Relaxed structures from a DFT study of interstitial H in InAlP2 (P-4m2)

They can include metastable forms and reference structures, such as a clean host or a free molecule. Learned potentials proposed many of the starting structures, and made any amorphous part.

A periodic cell (Al12HIn12P24, charge +1), relaxed in r2SCAN with forces of up to 0.43 eV/Å left:
49
Lattice="-4.0164 -8.0328 -5.6938 4.0164 -8.0328 5.6938 -8.0328 4.0164 5.6938" pbc="T T T"
P -3.996 -6.204 -3.95
Al -6.083 -6.093 -2.756
P -2.071 -12.074 -1.629
P -1.985 -4.04 -1.561
P -6.022 -8.102 -1.518
P -1.972 -8.106 -1.52
P -6.006 -4.049 -1.55
In -3.997 -8.063 0.004
In -8.01 -4.041 0.007
In -3.987 -4.033 -0.008
H 0.043 -12.906 1.312
P -3.996 -10.073 1.54
P 0.021 -10.046 1.546
P -8.014 -6.054 1.55
P -3.973 -6.042 1.525
P 0.011 -6.015 1.538
P -3.999 -2.036 1.549
P -0.005 -1.969 1.517
P -8.006 -2.041 1.558
Al -6.007 -10.086 2.811
Al -2.008 -10.086 2.841
Al -1.985 -6.061 2.844
Al -10.051 -6.026 2.79
Al -5.971 -6.025 2.796
Al -5.997 -2.034 2.85
Al -1.997 -2.041 2.841
Al -9.939 -2.076 2.938
P -5.987 -12.068 4.124
P -5.926 -8.055 4.077
P -1.984 -8.076 4.128
P 1.998 -8.065 4.108
P -1.978 -4.053 4.126
P -5.996 -4.047 4.13
P -6.005 -0.024 4.138
In -8.019 -7.627 5.307
In -3.967 -8.061 5.716
In 0.015 -8.072 5.695
In 0 -4.051 5.712
In -7.987 -3.992 5.699
In -3.984 -4.043 5.672
In -8.01 0.014 5.686
In -4.016 -0.036 5.707
P 0.02 -6.063 7.244
P -3.983 -6.042 7.233
P -4.002 -2.047 7.239
Al -5.979 -6.069 8.519
Al -1.986 -6.056 8.538
Al -6.011 -2.06 8.499
In -4.006 -4.017 11.295

A periodic cell (Al12HIn12P24, charge -1), relaxed in r2SCAN with forces of up to 0.14 eV/Å left:
49
Lattice="-4.0164 -8.0328 -5.6938 4.0164 -8.0328 5.6938 -8.0328 4.0164 5.6938" pbc="T T T"
Al -6.036 -5.997 -2.879
P -2.009 -11.898 -1.677
P -2.003 -4.131 -1.691
P -6.018 -8.011 -1.574
P -6.014 -3.999 -1.587
P -2.013 -8.02 -1.371
In -3.961 -12.003 -0.061
In -0.053 -11.993 -0.067
In -3.956 -4.009 -0.083
In -8.018 -8.01 -0.001
In -8.013 -4.003 -0.012
In -4.06 -8 0.059
In 0.036 -7.992 0.061
P -0.075 -14.016 1.472
P 0.003 -10.029 1.546
P -7.964 -6.005 1.532
P 0.009 -5.961 1.55
P -7.959 -1.994 1.516
P -4.005 -2.003 1.51
P -0.063 -2.001 1.484
P -4.029 -10.033 1.559
P -4.011 -5.967 1.56
H -10.048 -3.976 1.706
Al -10.053 -2.386 2.606
Al -10.05 -5.684 2.662
Al -2.005 -10.022 2.829
Al -1.997 -5.99 2.837
Al -5.992 -1.986 2.832
Al -2.015 -1.993 2.82
Al 2.002 -10.081 2.852
Al -6.024 -10.035 2.856
Al -6.001 -5.995 2.859
Al 2.006 -5.947 2.853
P -6.026 -12.042 4.129
P -6.012 -8.014 4.141
P -2.009 -8.007 4.119
P 1.988 -8.014 4.079
P -2.009 -3.986 4.141
P -6.001 0.024 4.126
P -6.02 -3.984 4.154
In -8.084 0.008 5.608
In -4.004 -8.011 5.694
In 0.013 -8.012 5.668
In 3.987 -8.013 5.664
In -4.006 -3.992 5.705
P -4.016 -6.004 7.243
P -0.002 -5.987 7.203
P -4.011 -1.982 7.248
Al -1.998 -6 8.517

A periodic cell (Al12HIn12P24, atomic moments summing to 0.4 μB), relaxed in r2SCAN with forces of up to 0.24 eV/Å left:
49
Lattice="-4.0164 -8.0328 -5.6938 4.0164 -8.0328 5.6938 -8.0328 4.0164 5.6938" pbc="T T T"
P -3.994 -6.178 -4.001
Al -6.061 -6.075 -2.782
P -2.079 -12.114 -1.616
P -6.017 -8.084 -1.527
P -1.997 -8.081 -1.529
P -6.007 -4.05 -1.538
P -1.978 -4.043 -1.546
In -4.001 -8.053 0.019
In -8.012 -4.06 0.017
In -3.984 -4.042 0.003
H 0.02 -12.992 0.999
P -3.988 -10.083 1.543
P 0.013 -6.027 1.545
P 0.007 -1.985 1.536
P 0.022 -10.045 1.615
P -8.018 -6.068 1.556
P -3.988 -6.039 1.552
P -8.002 -2.05 1.568
P -3.996 -2.036 1.555
Al -5.992 -10.109 2.826
Al -10.037 -6.058 2.839
Al -1.99 -2.04 2.846
Al -2.002 -10.077 2.861
Al -5.997 -6.064 2.85
Al -1.985 -6.052 2.851
Al -9.965 -2.056 2.916
Al -5.992 -2.048 2.862
P -5.988 -12.096 4.133
P -5.904 -8.107 4.087
P -1.982 -8.064 4.146
P 2.023 -8.071 4.125
P -6.002 -4.052 4.149
P -1.989 -4.048 4.142
P -6.011 -0.037 4.145
In -8.01 -7.237 5.093
In -3.974 -8.075 5.722
In 0.029 -8.069 5.692
In 0.012 -4.059 5.705
In -8.011 -4.023 5.716
In -3.994 -4.043 5.686
In -8.009 0.001 5.71
In -4.012 -0.038 5.707
P -3.991 -6.054 7.243
P 0.016 -6.064 7.249
P -3.995 -2.05 7.252
Al -5.986 -6.067 8.542
Al -1.989 -6.072 8.543
Al -6.012 -2.068 8.512
In -3.997 -4.031 11.335

A periodic cell (Al12HIn12P24, charge +1), relaxed in r2SCAN with forces of up to 0.49 eV/Å left:
49
Lattice="-4.0164 -8.0328 -5.6938 4.0164 -8.0328 5.6938 -8.0328 4.0164 5.6938" pbc="T T T"
Al -6.022 -6.019 -2.899
P -2.013 -12.029 -1.566
P -6.059 -8.01 -1.602
P -1.992 -8.013 -1.576
P -6.1 -3.981 -1.639
P -1.918 -3.997 -1.633
In -4.003 -3.576 -0.387
In -4.039 -8.018 -0.106
In -4.019 -11.997 -0.023
In -0.031 -12.043 0.014
In -8.045 -4.01 0.007
H -4.268 -4.862 1.209
P -0.001 -14.058 1.531
P -4.043 -9.972 1.51
P 0.004 -10.018 1.538
P -8.038 -6.027 1.54
P 0.003 -6 1.542
P -8.028 -1.998 1.531
P -4.018 -1.963 1.522
P 0.012 -1.98 1.525
P -4.06 -6.193 1.73
Al -6.034 -10.046 2.836
Al -2.031 -9.981 2.777
Al -10.044 -6.013 2.832
Al -10.04 -2.016 2.803
Al -6.038 -2.021 2.826
Al -1.989 -1.99 2.804
Al -1.947 -5.991 2.896
Al -6.128 -6.088 2.954
P -6.009 -12.058 4.115
P -2.006 -8.02 4.131
P 2.018 -8.016 4.11
P -6.029 -4.019 4.13
P -2.018 -3.97 4.12
P -6.016 -0.007 4.11
P -6.053 -8.084 4.184
In -8.017 -12.034 5.656
In -4.013 -8.024 5.685
In 0.017 -7.96 5.665
In -8.032 -3.989 5.692
In -4.019 -3.995 5.681
In -7.99 0.023 5.696
In -4.023 -0.001 5.683
P -3.985 -6.01 7.209
P 0.001 -5.975 7.214
P -4.018 -1.997 7.232
Al -5.985 -5.979 8.476
Al -1.993 -6.025 8.521
Al -6.019 -1.985 8.529

A periodic cell (Al12HIn12P24, charge +1), relaxed in r2SCAN with forces of up to 0.52 eV/Å left:
49
Lattice="-4.0164 -8.0328 -5.6938 4.0164 -8.0328 5.6938 -8.0328 4.0164 5.6938" pbc="T T T"
H -3.32 -6.167 -3.423
Al -6.193 -6.032 -2.818
P -2.026 -12.041 -1.572
P -6.025 -8.035 -1.553
P -6.028 -4.025 -1.556
P -1.983 -8.053 -1.516
P -1.986 -3.99 -1.516
In -8.021 -8.04 0.016
In -4.027 -8.012 0.014
In -8.028 -4.042 0.004
In -4.028 -4.038 0.013
P -0.351 -14.074 1.339
P -4.024 -10.037 1.54
P -7.931 -2.002 1.52
P -3.979 -2.01 1.537
P -0.018 -10.059 1.564
P -8.012 -6.026 1.56
P -4.009 -6.022 1.566
P 0.003 -6.019 1.561
P 0.02 -1.984 1.566
Al -6.022 -10.042 2.841
Al -2.034 -10.047 2.846
Al -10.014 -6.023 2.832
Al -1.994 -2.008 2.846
Al -6.01 -6.021 2.858
Al -2.001 -6.022 2.853
Al -5.95 -2.007 2.859
Al -9.591 -2 3.127
P -6.014 -12.047 4.139
P -6.008 -8.038 4.139
P -2.012 -8.038 4.125
P 1.969 -8.048 4.102
P -6.011 -4.014 4.147
P -2.009 -4.012 4.132
P -6.009 0.002 4.146
In -8.033 -7.956 5.626
In -4.003 -8 5.687
In -0.015 -8.043 5.683
In -7.984 -4.025 5.739
In -4.002 -4.009 5.698
In -0.011 -4.006 5.686
In -7.983 0.017 5.737
P -4.037 -6.018 7.246
P -0.087 -6.026 7.217
P -4.013 -2.01 7.254
Al -6.034 -6.029 8.515
Al -2.046 -6.027 8.545
Al -6.02 -2.007 8.534
In -4.045 -4.106 11.295

A periodic cell (Al12HIn12P24, charge +1), relaxed in r2SCAN with forces of up to 0.42 eV/Å left:
49
Lattice="-4.0164 -8.0328 -5.6938 4.0164 -8.0328 5.6938 -8.0328 4.0164 5.6938" pbc="T T T"
Al -5.542 -6.042 -2.603
P -1.971 -12.057 -1.587
P -5.978 -8.065 -1.558
P -1.968 -8.04 -1.581
P -5.966 -4.003 -1.554
P -1.96 -4.024 -1.584
In -3.945 -8.05 0.008
In -8.017 -8.021 -0.022
In -8.007 -4.046 -0.023
In -3.933 -4.01 0.007
P 0.136 -14.065 1.484
P -3.996 -10.065 1.53
P 0.016 -10.042 1.516
P -7.998 -6.031 1.528
P -3.986 -6.03 1.525
P 0.034 -6.032 1.526
P -7.966 -2.018 1.499
P -3.974 -1.99 1.522
P 0.05 -2.019 1.519
H -3.268 -13.818 2.211
Al -6.016 -10.048 2.807
Al -1.976 -10.047 2.793
Al -9.999 -6.028 2.821
Al -5.991 -6.029 2.818
Al -1.975 -6.034 2.804
Al -9.934 -2.018 2.824
Al -5.985 -2.012 2.811
Al -1.96 -2.007 2.78
P -5.988 -12.058 4.099
P -6 -8.043 4.094
P -1.995 -8.047 4.089
P 2.062 -8.037 4.101
P -6.002 -4.018 4.095
P -2.026 -4.003 4.056
P -5.992 -0.003 4.1
In 0.04 -8.103 5.593
In -3.998 -8.05 5.647
In -4.004 -4.011 5.648
In -0.013 -3.922 5.555
In -7.996 -8.011 5.654
In -7.991 -4.014 5.663
In -7.987 -0.017 5.67
In -7.984 3.981 5.659
P -0.313 -5.997 6.996
P -4.068 -6.032 7.179
P -3.994 -2.011 7.2
Al -6.025 -6.036 8.508
Al -2.138 -6.029 8.53
Al -5.992 -2.012 8.502

A periodic cell (Al12HIn12P24, charge +1), relaxed in r2SCAN with forces of up to 0.54 eV/Å left:
49
Lattice="-4.0164 -8.0328 -5.6938 4.0164 -8.0328 5.6938 -8.0328 4.0164 5.6938" pbc="T T T"
Al -2.216 -10.048 -2.822
Al -6.042 -6.03 -2.846
Al -2.053 -6.031 -2.849
P -2.032 -12.052 -1.558
P -2.031 -8.042 -1.557
P -2.031 -4.025 -1.565
P -6.03 -8.036 -1.547
P -6.031 -4.028 -1.546
In -8.064 -3.932 -0.066
In -0.035 -12.031 0.013
In -4.025 -8.068 0.008
In -0.028 -8.062 0.011
In -4.021 -3.987 -0.003
In -0.033 -4.03 -0.008
P -8.406 -6.017 1.361
P -0.029 -14.055 1.543
P -3.933 -6.022 1.521
P 0.015 -6.034 1.535
P -0.124 -2.011 1.522
P -4.011 -10.053 1.562
P -0.013 -10.044 1.568
P -8.064 -2.023 1.57
P -4.058 -2.007 1.559
H -7.4 -5.972 2.345
Al -6.016 -10.044 2.831
Al 1.997 -6.03 2.849
Al -6.049 -2.008 2.836
Al -2.011 -10.045 2.865
Al 1.995 -10.041 2.857
Al -1.953 -6.031 2.862
Al -2.072 -2.018 2.861
Al -5.594 -6.03 3.127
P -6.066 -12.038 4.122
P 1.986 -8.033 4.136
P -6.063 -0.01 4.128
P -6.022 -8.061 4.18
P -2.014 -8.037 4.152
P -6.014 -3.996 4.179
P -2.014 -4.024 4.153
In -4.039 -0.076 5.638
In -3.989 -8.041 5.741
In -0.005 -8.032 5.703
In 3.984 -8.023 5.688
In -3.985 -4.006 5.745
In -0.006 -4.035 5.712
P -4.03 -6.025 7.264
P -0.016 -6.034 7.26
P -4.017 -1.99 7.267
Al -2.021 -6.026 8.545

A periodic cell (Al24HIn24P48, charge +1), relaxed in r2SCAN:
97
Lattice="0 8.0328 11.3876 8.0328 -12.0491 0 8.0328 12.0491 0" pbc="T T T"
In 4.032 -0.008 0.002
In 12.041 -0.007 0.001
In 4.052 4.018 0.025
In 12.016 4.018 0.026
H 8.043 -8.878 1.267
P 8.035 -5.999 1.531
P 4.017 -2.013 1.543
P 12.053 -2.013 1.543
P 8.035 2.017 1.547
P 4.031 6.03 1.541
P 8.035 6.031 1.534
P 12.04 6.031 1.54
P 8.035 10.073 1.542
P 8.034 -1.986 1.553
P 4.021 1.998 1.553
P 12.047 1.999 1.553
P 8.036 -10.22 1.744
Al 6.003 -6.032 2.829
Al 10.064 -6.032 2.828
Al 6.021 -2.013 2.842
Al 10.047 -2.015 2.841
Al 6.033 2.006 2.848
Al 10.034 2.005 2.848
Al 6.037 6.025 2.84
Al 10.031 6.024 2.84
Al 6.022 10.033 2.84
Al 10.046 10.031 2.84
Al 2.09 1.964 2.942
Al 13.979 1.966 2.94
P 6.032 -4.028 4.124
P 10.04 -4.029 4.126
P 6.03 -0.005 4.135
P 10.043 -0.008 4.135
P 2.006 4.02 4.136
P 6.03 4.018 4.132
P 10.042 4.017 4.131
P 14.069 4.019 4.135
P 6.036 8.029 4.132
P 10.037 8.027 4.131
P 2.031 -0.045 4.181
P 14.043 -0.043 4.182
In 8.036 -4.028 5.678
In 4.044 -0.014 5.709
In 8.037 0.003 5.68
In 12.028 -0.014 5.711
In 4.024 4.039 5.679
In 8.036 4.022 5.685
In 12.049 4.04 5.676
In 4.024 8.026 5.673
In 8.036 8.029 5.691
In 12.048 8.025 5.673
In 8.037 12.04 5.712
In 8.037 16.063 5.702
P 8.035 -6.022 7.239
P 8.034 -2.013 7.223
P 3.995 2.024 7.214
P 8.035 2.008 7.237
P 12.076 2.027 7.213
P 4.021 6.031 7.237
P 8.034 6.021 7.238
P 12.05 6.03 7.237
P 4.02 10.022 7.237
P 8.033 10.029 7.248
P 12.048 10.023 7.237
P 8.035 14.055 7.244
Al 6.026 -2.035 8.501
Al 10.04 -2.035 8.501
Al 5.994 2.043 8.486
Al 10.075 2.043 8.484
Al 2.012 6.022 8.528
Al 6.027 6.027 8.533
Al 10.041 6.029 8.531
Al 14.057 6.022 8.528
Al 6.024 10.031 8.539
Al 10.04 10.032 8.537
Al 6.029 14.062 8.54
Al 10.039 14.063 8.54
P 5.936 0.004 9.767
P 10.134 0.006 9.763
P 2.008 4.023 9.831
P 6.025 4.016 9.827
P 10.049 4.017 9.825
P 14.063 4.022 9.83
P 2.028 8.036 9.827
P 6.03 8.028 9.835
P 10.043 8.029 9.834
P 14.045 8.036 9.827
P 6.026 12.045 9.825
P 10.044 12.046 9.825
In 8.034 0.433 10.997
In 8.037 -4.031 11.319
In 4.014 4.021 11.375
In 12.058 4.02 11.376
In 8.037 4.083 11.369
In 8.036 8.05 11.382
In 8.035 12.054 11.378
In 8.036 16.081 11.384

A periodic cell (Al24HIn24P48, charge -1), relaxed in r2SCAN:
97
Lattice="0 8.0328 11.3876 8.0328 -12.0491 0 8.0328 12.0491 0" pbc="T T T"
In 8.038 -4.01 0
In 12.043 -4.009 0.003
In 4.022 -0.009 0.003
P 7.956 -10.036 1.512
P 8.034 -6.02 1.543
P 4.077 -2.021 1.53
P 8.042 -2 1.545
P 12.034 -1.999 1.55
P 4.088 2.015 1.516
P 8.04 2.003 1.535
P 12.04 2.002 1.535
P 4.011 6.03 1.545
P 8.031 6.019 1.538
P 12.047 6.018 1.54
P 7.965 10.033 1.525
H 2.024 0.003 1.702
Al 2.004 1.599 2.621
Al 10.036 10.378 2.674
Al 6.022 -6.027 2.837
Al 6.041 -2.015 2.848
Al 10.036 -2.02 2.848
Al 6.043 2.014 2.845
Al 10.038 2.015 2.832
Al 14.035 2.013 2.843
Al 6.022 6.024 2.837
Al 10.037 6.081 2.85
Al 6.003 10.035 2.848
Al 10.037 -6.089 2.861
P 2.006 3.872 4.003
P 10.039 8.161 4.016
P 6.028 -4.022 4.141
P 10.04 -4.042 4.132
P 6.021 0 4.145
P 10.041 0.001 4.134
P 14.058 0 4.146
P 6.028 4.019 4.139
P 10.039 4.035 4.117
P 14.053 4.017 4.139
P 6.019 8.028 4.141
P 10.034 12.042 4.345
In 0.066 4 5.616
In 3.947 4 5.615
In 8.089 8.048 5.625
In 11.989 8.048 5.623
In 8.034 -4.029 5.691
In 8.034 -0.001 5.69
In 12.046 -0.001 5.69
In 8.038 4.023 5.681
In 12.041 4.023 5.68
In 4.013 8.019 5.692
In 4.055 0.007 5.764
In 7.987 12.054 5.772
P 8.04 -6.053 7.213
P 8.033 -2.013 7.236
P 8.034 2.012 7.235
P 12.044 2.013 7.237
P 4.005 5.993 7.213
P 8.042 6.041 7.207
P 12.034 6.041 7.206
P 4.013 10.036 7.235
P 12.053 10.014 7.246
P 4.022 2.044 7.255
P 8.022 10.01 7.251
P 8.02 14.096 7.256
Al 6.02 -2.024 8.531
Al 10.039 -2.02 8.536
Al 6.026 2.024 8.538
Al 10.038 2.006 8.537
Al 2.005 6.029 8.527
Al 6.025 6.022 8.499
Al 10.037 6.027 8.518
Al 14.048 6.02 8.496
Al 6.02 10.024 8.534
Al 10.038 10.034 8.532
Al 6.016 14.074 8.538
Al 10.037 14.068 8.541
P 6.024 0 9.814
P 10.043 -0.005 9.831
P 2.009 4.026 9.839
P 6.038 4.029 9.827
P 10.042 4.021 9.825
P 14.041 4.029 9.827
P 2.008 8.029 9.828
P 6.019 8.016 9.802
P 10.04 8.025 9.831
P 14.054 8.014 9.798
P 6.023 12.049 9.813
P 10.04 12.047 9.822
In 8.026 0.007 11.382
In 4.026 4.014 11.383
In 8.017 8.03 11.366
In 12.06 8.029 11.367
In 16.05 8.027 11.38
In 8.028 12.049 11.375
In 12.05 12.049 11.376
In 4.024 12.056 11.384
In 8.022 16.064 11.381

A periodic cell (Al24HIn24P48, atomic moments summing to 0.4 μB), relaxed in r2SCAN:
97
Lattice="0 8.0328 11.3876 8.0328 -12.0491 0 8.0328 12.0491 0" pbc="T T T"
In 8.037 -3.978 0.007
In 4.024 -0.008 0.003
In 8.034 0.017 0.008
In 12.044 -0.006 0.004
In 4.037 4.01 0.023
In 12.03 4.012 0.026
H 8.028 -8.959 0.973
P 4.019 6.027 1.547
P 8.031 6.024 1.54
P 12.045 6.03 1.548
P 8.03 10.051 1.548
P 8.03 -6.007 1.594
P 4.014 -2.012 1.554
P 8.031 -1.977 1.567
P 12.049 -2.011 1.554
P 4.022 1.995 1.561
P 8.033 2.022 1.555
P 12.042 1.996 1.563
P 8.03 -10.178 1.689
Al 10.049 -6.027 2.849
Al 6.029 6.021 2.841
Al 10.033 6.021 2.841
Al 6.021 10.034 2.848
Al 10.039 10.034 2.847
Al 6.011 -6.026 2.851
Al 6.019 -2.005 2.854
Al 10.041 -2.006 2.853
Al 2.063 1.986 2.915
Al 6.03 2.005 2.858
Al 10.033 2.006 2.86
Al 13.998 1.985 2.919
P 6.023 -4.018 4.138
P 10.046 -4.02 4.137
P 6.022 -0.003 4.149
P 10.047 -0.005 4.149
P 2.012 4.018 4.146
P 6.027 4.019 4.141
P 10.042 4.021 4.14
P 14.058 4.019 4.146
P 6.035 8.024 4.134
P 10.032 8.024 4.133
P 2.019 -0.027 4.17
P 14.047 -0.028 4.173
In 8.035 -4.023 5.681
In 4.029 -0.003 5.718
In 8.035 0.004 5.689
In 12.037 -0.004 5.72
In 4.021 4.029 5.692
In 8.035 4.005 5.695
In 12.049 4.029 5.689
In 4.026 8.032 5.677
In 8.034 8.02 5.698
In 12.041 8.031 5.675
In 8.034 12.041 5.711
In 8.034 16.059 5.698
P 8.032 -6.028 7.239
P 8.033 -2.018 7.236
P 4.004 2.027 7.231
P 8.032 1.998 7.244
P 12.059 2.03 7.23
P 4.019 6.034 7.239
P 8.032 6.016 7.249
P 12.046 6.033 7.238
P 4.024 10.021 7.241
P 8.032 10.028 7.249
P 12.04 10.022 7.237
P 8.031 14.053 7.249
Al 10.046 -2.052 8.515
Al 6.016 -2.049 8.514
Al 6.009 2.005 8.534
Al 10.052 2.004 8.535
Al 2.008 6.012 8.533
Al 6.018 6.026 8.546
Al 10.044 6.024 8.545
Al 14.054 6.012 8.532
Al 6.023 10.036 8.546
Al 10.04 10.036 8.545
Al 6.019 14.058 8.54
Al 10.04 14.056 8.54
P 5.92 -0.046 9.774
P 10.151 -0.048 9.769
P 2.008 4.013 9.834
P 6.024 4.021 9.835
P 10.049 4.02 9.836
P 14.062 4.013 9.835
P 2.018 8.015 9.835
P 6.029 8.033 9.841
P 10.04 8.032 9.841
P 14.05 8.017 9.833
P 6.025 12.049 9.833
P 10.043 12.047 9.833
In 8.037 0.816 10.769
In 8.033 -4.036 11.347
In 4.019 4.024 11.379
In 12.051 4.023 11.381
In 8.034 12.053 11.379
In 8.034 16.071 11.386

A periodic cell (Al12HIn12P24, charge +1), relaxed in HSE06 with forces of up to 0.39 eV/Å left:
49
Lattice="-4.0164 -8.0328 -5.6938 4.0164 -8.0328 5.6938 -8.0328 4.0164 5.6938" pbc="T T T"
P -3.999 -6.236 -3.947
Al -6.087 -6.093 -2.753
P -2.084 -12.072 -1.626
P -1.983 -4.041 -1.553
P -6.023 -8.102 -1.512
P -1.966 -8.104 -1.514
P -6.004 -4.048 -1.544
In -3.996 -8.06 0.002
In -8.007 -4.04 0.008
In -3.988 -4.035 -0.008
H 0.038 -12.902 1.301
P -4 -10.063 1.542
P 0.024 -10.054 1.544
P -8.011 -6.05 1.543
P -3.972 -6.045 1.52
P 0.012 -6.011 1.539
P -3.997 -2.04 1.543
P -0.005 -1.974 1.515
P -8.007 -2.039 1.553
Al -6.012 -10.088 2.814
Al -2.008 -10.085 2.842
Al -1.987 -6.06 2.847
Al -10.048 -6.024 2.789
Al -5.97 -6.018 2.796
Al -5.996 -2.032 2.847
Al -1.998 -2.041 2.842
Al -9.939 -2.076 2.938
P -5.982 -12.07 4.132
P -5.912 -8.051 4.075
P -1.986 -8.076 4.132
P 1.991 -8.064 4.114
P -1.976 -4.052 4.132
P -5.999 -4.042 4.136
P -6.006 -0.024 4.141
In -8.016 -7.616 5.293
In -3.963 -8.059 5.717
In 0.009 -8.072 5.696
In -7.983 -3.994 5.707
In -3.985 -4.047 5.669
In -0.005 -4.042 5.717
In -8.007 0.014 5.686
In -4.019 -0.034 5.706
P 0.018 -6.062 7.237
P -3.981 -6.042 7.227
P -4 -2.049 7.225
Al -5.975 -6.068 8.521
Al -1.986 -6.057 8.539
Al -6.004 -2.06 8.498
In -4.007 -4.032 11.292

A periodic cell (Al12HIn12P24, charge -1), relaxed in HSE06:
49
Lattice="-4.0164 -8.0328 -5.6938 4.0164 -8.0328 5.6938 -8.0328 4.0164 5.6938" pbc="T T T"
Al -6.039 -5.995 -2.879
P -2.006 -11.89 -1.678
P -2 -4.144 -1.696
P -6.02 -8.008 -1.568
P -6.013 -3.998 -1.578
P -2.01 -8.016 -1.358
In -3.956 -12.009 -0.066
In -0.058 -11.999 -0.068
In -3.949 -4.006 -0.088
In -8.021 -8.011 -0.003
In -8.014 -4.001 -0.01
In -4.064 -8.001 0.065
In 0.042 -7.996 0.071
P -0.073 -14.013 1.475
P 0.008 -10.039 1.547
P -7.967 -6.005 1.528
P 0.012 -5.957 1.549
P -7.957 -1.991 1.514
P -4.002 -2.003 1.502
P -0.061 -2.001 1.483
P -4.027 -10.042 1.553
P -4.011 -5.96 1.554
H -10.045 -3.986 1.673
Al -10.05 -2.394 2.606
Al -10.05 -5.667 2.661
Al -2.004 -10.024 2.831
Al -1.997 -5.989 2.838
Al -5.987 -1.982 2.833
Al -2.015 -1.99 2.822
Al 2.005 -10.085 2.863
Al -6.025 -10.038 2.853
Al -6.002 -5.995 2.859
Al 2.007 -5.943 2.86
P -6.029 -12.042 4.138
P -6.019 -8.017 4.142
P -2.008 -8.007 4.124
P 1.992 -8.013 4.084
P -2.008 -3.985 4.144
P -6.008 0.028 4.134
P -6.023 -3.982 4.156
In -8.09 0.01 5.609
In -4.008 -8.011 5.689
In 0.015 -8.011 5.666
In 3.985 -8.01 5.668
In -4.008 -3.993 5.701
P -4.021 -6.006 7.237
P -0.006 -5.987 7.198
P -4.015 -1.983 7.243
Al -2.002 -5.999 8.518

A periodic cell (Al12HIn12P24, net moment 1 μB), relaxed in HSE06 with forces of up to 0.14 eV/Å left:
49
Lattice="-4.0164 -8.0328 -5.6938 4.0164 -8.0328 5.6938 -8.0328 4.0164 5.6938" pbc="T T T"
P -3.996 -6.198 -3.999
Al -6.063 -6.071 -2.778
P -2.083 -12.111 -1.616
P -6.012 -8.082 -1.523
P -1.993 -8.084 -1.526
P -6.007 -4.046 -1.53
P -1.977 -4.041 -1.536
In -3.996 -8.052 0.016
In -8.012 -4.062 0.019
In -3.986 -4.042 0.004
H 0.017 -12.999 0.999
P -3.987 -10.077 1.54
P -3.979 -6.04 1.545
P 0.016 -6.024 1.542
P -3.998 -2.036 1.549
P 0.001 -1.988 1.534
P 0.027 -10.047 1.608
P -8.015 -6.069 1.553
P -8.005 -2.053 1.564
Al -5.993 -10.105 2.826
Al -10.04 -6.058 2.832
Al -5.987 -6.062 2.841
Al -1.994 -2.04 2.849
Al -1.996 -10.076 2.857
Al -1.981 -6.052 2.855
Al -9.966 -2.054 2.92
Al -5.993 -2.05 2.861
P -5.989 -12.092 4.14
P -5.898 -8.099 4.088
P -1.986 -8.066 4.15
P 2.014 -8.068 4.131
P -1.983 -4.046 4.149
P -6.005 -4.055 4.155
P -6.009 -0.04 4.15
In -8.011 -7.213 5.072
In -3.973 -8.073 5.726
In 0.021 -8.067 5.695
In 0.014 -4.057 5.711
In -8.011 -4.022 5.717
In -3.993 -4.043 5.683
In -8.007 0.002 5.71
In -4.009 -0.036 5.704
P 0.013 -6.065 7.249
P -3.99 -6.049 7.239
P -3.992 -2.048 7.241
Al -5.985 -6.065 8.544
Al -1.992 -6.071 8.549
Al -6.008 -2.067 8.51
In -4.002 -4.039 11.335

A periodic cell (Al12HIn12P24, charge +1), relaxed in DD-RSH-CAM with forces of up to 0.32 eV/Å left:
49
Lattice="-4.0164 -8.0328 -5.6938 4.0164 -8.0328 5.6938 -8.0328 4.0164 5.6938" pbc="T T T"
P -3.999 -6.227 -3.945
Al -6.086 -6.092 -2.754
P -2.087 -12.074 -1.633
P -6.003 -4.048 -1.55
P -1.983 -4.041 -1.56
P -6.022 -8.101 -1.52
P -1.966 -8.105 -1.52
In -3.996 -8.06 0.001
In -8.006 -4.04 0.008
In -3.988 -4.035 -0.008
H 0.037 -12.9 1.308
P -4.001 -10.062 1.548
P -3.972 -6.045 1.526
P 0.012 -6.01 1.545
P -3.998 -2.04 1.549
P -0.006 -1.969 1.519
P 0.023 -10.059 1.551
P -8.011 -6.051 1.55
P -8.007 -2.04 1.559
Al -6.013 -10.089 2.814
Al -2.009 -10.085 2.842
Al -1.987 -6.06 2.848
Al -10.049 -6.025 2.789
Al -5.97 -6.019 2.796
Al -5.996 -2.033 2.847
Al -1.997 -2.041 2.841
Al -9.94 -2.075 2.937
P -5.981 -12.071 4.126
P -5.908 -8.052 4.069
P -1.986 -8.077 4.126
P 1.99 -8.066 4.108
P -1.975 -4.051 4.126
P -6 -4.043 4.13
P -6.006 -0.024 4.135
In -8.016 -7.624 5.294
In -3.963 -8.059 5.718
In 0.009 -8.073 5.696
In -7.983 -3.995 5.709
In -3.985 -4.046 5.668
In -0.005 -4.042 5.719
In -8.007 0.016 5.686
In -4.018 -0.033 5.706
P 0.017 -6.062 7.243
P -3.981 -6.041 7.233
P -4 -2.05 7.23
Al -5.975 -6.069 8.52
Al -1.986 -6.057 8.539
Al -6.004 -2.061 8.498
In -4.007 -4.025 11.29
